AlGaBeSe4 (space group I-4, no. 82), -1.6% biaxial strain in the (001) plane by r2SCAN+D3(BJ) → E_strain 3.146 meV per atom, mean in-plane stress σ∥ (positive = tensile) -1.466 GPa
scheelite calcium tungstate, +2.25% shear strain between [110] and [001] by GGA-PBEsol → E_strain 0.591 meV per atom, shear component of the stress tensor 0.658 GPa
ZnTe (space group F-43m), -0.8% uniaxial strain along [111] by bond-order (force field) → E_strain 0.384 meV per atom, longitudinal stress in uniaxial tension (+) or compression (−) -0.561 GPa
In4ZnCdO8 (space group R3m, no. 160), +1.6% biaxial strain in the (0001) plane by r2SCAN+rVV10 → E_strain 5.363 meV per atom, mean in-plane stress σ∥ (positive = tensile) 4.045 GPa
ordered In0.8Al0.2N (space group Imm2, no. 44), -1.2% uniaxial strain along [010] by GFN1-xTB (tight binding) → E_strain 0.679 meV per atom, longitudinal stress in uniaxial tension (+) or compression (−) -1.160 GPa
Al2GaIn2N5 (space group R3m, no. 160), +2% uniaxial strain along [1-100], other dimensions held by SevenNet-0 (machine-learned potential) → E_strain 4.398 meV per atom, longitudinal stress in uniaxial tension (+) or compression (−) 5.356 GPa
GaAl2Ag3Sc3Li3 (space group Imm2, no. 44), +0.5% biaxial strain in the (001) plane by GGA-PBEsol → E_strain 0.288 meV per atom, mean in-plane stress σ∥ (positive = tensile) 0.556 GPa
Mo3WO12 (space group Cm), -2.4% biaxial strain in the (001) plane by vdW-DF → E_strain 7.559 meV per atom, mean in-plane stress σ∥ (positive = tensile) -3.581 GPa
In4LaCa (space group Imm2, no. 44), -2% uniaxial strain along [100] by PET-MAD-S 1.6 (machine-learned potential) → E_strain 2.762 meV per atom, longitudinal stress in uniaxial tension (+) or compression (−) -1.637 GPa
monoclinic gallium(III) oxide, -0.8% uniaxial strain along [100] by GFN1-xTB (tight binding) → E_strain 0.208 meV per atom, longitudinal stress in uniaxial tension (+) or compression (−) -0.820 GPa
Al3GaBAs5 (space group R3m, no. 160), -2.25% biaxial strain in the (0001) plane by GGA-PBEsol → E_strain 11.28 meV per atom, mean in-plane stress σ∥ (positive = tensile) -3.957 GPa
AlMnF5 (space group Immm, no. 71), +0.8% biaxial strain in the (100) plane by CHGNet 0.3.0 (machine-learned potential) → E_strain 0.848 meV per atom, mean in-plane stress σ∥ (positive = tensile) 1.281 GPa
BiCuS2 (space group Pnma, no. 62), -1.6% uniaxial strain along [001] by GGA-PBEsol → E_strain 0.982 meV per atom, longitudinal stress in uniaxial tension (+) or compression (−) -0.922 GPa
Al2In2Sc3N7 (space group R-3m, no. 166), +2% biaxial strain in the (0001) plane, other dimensions held by r²SCAN → E_strain 14.35 meV per atom, mean in-plane stress σ∥ (positive = tensile) 10.15 GPa
CdBeSeTe (space group Pmm2, no. 25), +1.5% biaxial strain in the (100) plane, other dimensions held by PET-MAD-S 1.6 (machine-learned potential) → E_strain 4.509 meV per atom, mean in-plane stress σ∥ (positive = tensile) 1.844 GPa
Mg4CuGa (space group I422), +3% biaxial strain in the (100) plane, other dimensions held by PET-MAD-S 1.6 (machine-learned potential) → E_strain 11.71 meV per atom, mean in-plane stress σ∥ (positive = tensile) 3.141 GPa
tetragonal strontium carbide, -4.5% biaxial strain in the (001) plane by r²SCAN → E_strain 34.21 meV per atom, mean in-plane stress σ∥ (positive = tensile) -7.086 GPa
nickel germanate (space group Fd-3m, no. 227), -2% biaxial strain in the (001) plane by PET-OMat-S (machine-learned potential) → E_strain 7.199 meV per atom, mean in-plane stress σ∥ (positive = tensile) -5.892 GPa
Ruddlesden-Popper barium orthostannate (space group I4/mmm, no. 139), -1% uniaxial strain along [001] by GGA-PBEsol → E_strain 0.892 meV per atom, longitudinal stress in uniaxial tension (+) or compression (−) -1.688 GPa
ordered Mg0.5Hg0.5O (space group R-3m, no. 166), +2.4% uniaxial strain along [0001], other dimensions held by SevenNet-0 (machine-learned potential) → E_strain 9.826 meV per atom, longitudinal stress in uniaxial tension (+) or compression (−) 9.287 GPa
AlZnScO4 (space group R3m, no. 160), +1.2% uniaxial strain along [0001] by GGA-PBEsol → E_strain 0.977 meV per atom, longitudinal stress in uniaxial tension (+) or compression (−) 2.682 GPa
ordered Ta0.5Nb0.5As2 (space group Cm, no. 8), -1.5% uniaxial strain along [001] by WC → E_strain 3.283 meV per atom, longitudinal stress in uniaxial tension (+) or compression (−) -3.828 GPa
wurtzite Si0.5Ge0.5, +3.6% shear strain between [11-20] and [0001] by PET-OMat-S (machine-learned potential) → E_strain 3.946 meV per atom, shear component of the stress tensor 1.606 GPa
IrRhPt10 (space group I4/mmm), +3% biaxial strain in the (001) plane, other dimensions held by PET-OMAD-S (machine-learned potential) → E_strain 45.08 meV per atom, mean in-plane stress σ∥ (positive = tensile) 15.12 GPa